First-principles data

[transition-state theory with Eckart tunneling on ωB97M-V//ωB97X-D3(BJ)] gas-phase reaction CoCp2 + C6H5OH → Co(OC6H5)Cp + CpH, second reactant: a molecular model of a phenolic hydroxyl; surface modeled: an oxidised carbon mask, or a resist (remark: not checked against measurements; needs a change of spin, so may be far slower; another path, which needs no crossing of spins, may set the rate): log₁₀ k∞(100 °C) on the quartet PES (k∞ in cm³ molecule⁻¹ s⁻¹) = -22.3, log₁₀ k∞(200 °C) on the quartet PES (k∞ in cm³ molecule⁻¹ s⁻¹) = -20.7, log₁₀ k∞(300 °C) on the quartet PES (k∞ in cm³ molecule⁻¹ s⁻¹) = -19.5, log₁₀ k∞(400 °C) on the quartet PES (k∞ in cm³ molecule⁻¹ s⁻¹) = -18.8
[DD-PBE0 on HSE06 geometries] o-HfO₂ (#29), C incorporated on the O sublattice complexed with Sc incorporated on the Hf sublattice, charge 0, spin 1/2, on the O site with 3 Hf at a mean 2.10 Å, about C1 symmetry, nucleus: Sc with 6 O at 2.05 to 2.31 Å and 1 C at 2.21 Å, part of the defect, 2.21 Å from the atom with the most spin (remark: this charge is never the stable one; the electron may be partly the host's own): local spin population from Voronoi analysis = 0.019 electrons
[RPBE] isolated Mg adatom on O-terminated TiN(111) (a full O monolayer in place of the next N layer) (remark: the same calculation in r2SCAN+rVV10 missed its lab check on barriers; an idealized termination): surface migration energy by the hopping mechanism, easiest direction = 0.592 eV
[r2SCAN+rVV10] a shorted capacitor of wurtzite Al0.86B0.14N (0001) between Ru(0001) electrodes, 8 cation planes thick, ordered alloy with zigzag chains of the rarer cation, hcp Ru strained to fit the film, single domain, planes counted from the interface that the polarization points away from (remark: not checked against measurements; an interface reacted): average cation Bader charge in cation layer 7 = 2.36 e, average cation Bader charge in cation layer 8 = 2.24 e